* AgAuTi₄ (P4/mmm): r²SCAN+SOC volume per atom 17.0 Å³ per atom
* stannite Cu₂GeS₄Zn (I4̄2m): HSE06 volume per atom 18.9 Å³ per atom